Calculated properties

antiperovskite Ba3SnO (space group Pm-3m) by SevenNet-l3i5 (machine-learned potential) -> ΔEf -1.4 eV per atom